First-principles data

Formula & System & Theory & Remark & Result \\
\hline
LaRh(001) covered by Nb$_{3}$S$_{4}$(10-10) & - & r2SCAN+rVV10 & - & work of separation 1.74 J/m^2; minimum atom–atom distance between film and substrate 2.34 Å; V$_{CPD}$ 1.91 eV \\
TiSi$_{2}$(111) [Fddd] covered by RhTe(10-10) & - & r2SCAN+rVV10 & - & work of separation 2.11 J/m^2; minimum atom–atom distance between film and substrate 2.28 Å; V$_{CPD}$ 0.23 eV \\
P3121 Se(10-10) on Cmc21 Si2N2O(010) & - & r2SCAN+rVV10 & - & work of separation 0.67 J/m^2; minimum atom–atom distance between film and substrate 2.53 Å; interfacial dipole shift -1.25 eV \\
film of CaNb$_{2}$O$_{6}$(010) on AlP(110) & - & r2SCAN+rVV10 with HSE06 band edges & - & valence band step from the substrate to the film -3.54 eV; conduction band step from the substrate to the film -0.52 eV \\
ZrMo$_{2}$(110) on orthorhombic CaSnO$_{3}$(100) & - & r2SCAN+rVV10 with HSE06 band edges & this method failed a lab check: a barrier's change between two metals on one substrate & barrier height Φ$_{Bn}$ -0.15 eV; barrier height Φ$_{Bp}$ 4.36 eV \\
interface of Al$_{0.6875}$Ga$_{0.3125}$As with In$_{0.375}$Ga$_{0.625}$P on a (001) GaAs substrate & - & HSE06 with spin–orbit coupling & - & conduction band step from the first layer to the second layer -0.057 eV; valence band step from the second layer to the first layer 0.054 eV; computed energy gap of the first layer 1.954 eV; computed energy gap of the second layer 1.951 eV \\
VB(111)–TiN(001) interface & - & r2SCAN+rVV10 & - & work of separation 2.51 J/m^2; interfacial work of adhesion (bounded above by 2γ of the metal) 2.51 J/m^2; wetting angle θ 66 degrees; interfacial distance 1.56 Å \\
interface of Cd$_{0.5}$Mg$_{0.5}$S$_{0.625}$Te$_{0.375}$ with Hg$_{0.625}$Mg$_{0.375}$Se$_{0.75}$Te$_{0.25}$ on a (001) GaSb substrate & - & HSE06 with spin–orbit coupling & - & conduction band step from the first layer to the second layer -0.988 eV; valence band step from the second layer to the first layer -0.393 eV; computed energy gap of the first layer 2.085 eV; computed energy gap of the second layer 0.704 eV \\
Zr substituting for Ni at the NiSi$_{0.5}$Ge$_{0.5}$(010)/Si$_{0.5}$Ge$_{0.5}$(001) interface & at a coverage of 1.62 × 10¹⁴ atoms cm⁻² & hybrid DFT (HSE06) & another sort of site lies lower; a lone dopant may differ; an idealized interface; the same calculation in r2SCAN failed its lab check & energy for Ni-site substitution in the second NiSi$_{0.5}$Ge$_{0.5}$ atomic layer with respect to the main interfacial site 0.00 eV; relative energy (substituting for Si in atomic layer 3 of NiSi$_{0.5}$Ge$_{0.5}$, vs. main interface site) -0.15 eV; energy at the Ni site in bulk NiSi$_{0.5}$Ge$_{0.5}$ relative to the main interface site 1.41 eV \\
film of CuInS$_{2}$(110) on Mg$_{2}$Ge(110) & - & r2SCAN+rVV10 with HSE06 band edges & - & valence band step from the substrate to the film -1.03 eV; conduction band step from the substrate to the film -0.27 eV \\
La$_{2}$BiO$_{2}$(103) covered by TiB$_{2}$(10-12) & - & r2SCAN+rVV10 & - & work of separation 2.05 J/m^2; minimum atom–atom distance between film and substrate 1.93 Å; V$_{CPD}$ -0.16 eV \\
interface of CdS with Zn$_{0.1875}$Cd$_{0.8125}$S on a (001) GaAs substrate & - & HSE06 with spin–orbit coupling & - & conduction band step from the first layer to the second layer 0.141 eV; valence band step from the second layer to the first layer 0.044 eV; computed energy gap of the first layer 2.043 eV; computed energy gap of the second layer 2.228 eV \\
Y3Au2 on Ge(001) & - & r2SCAN with HSE06 band edges & this method failed its lab check & barrier height Φ$_{Bn}$ 0.25 eV; barrier height Φ$_{Bp}$ 0.41 eV \\
film of SnSe(010) [Cmcm] on ScAlN$_{2}$(010) [wurtzite (10-10)] & - & r2SCAN+rVV10 with HSE06 band edges & - & valence band step from the substrate to the film 1.61 eV; conduction band step from the substrate to the film -2.11 eV \\
cubic CdS(110) covered by ScAlO$_{3}$(100) & - & r2SCAN+rVV10 & - & work of separation 0.66 J/m^2; minimum atom–atom distance between film and substrate 2.18 Å; interfacial dipole shift -0.62 eV \\
Cu(001) on LaPO4(010) (monazite structure) & - & r2SCAN+rVV10 with HSE06 band edges & - & barrier height Φ$_{Bn}$ 3.27 eV \\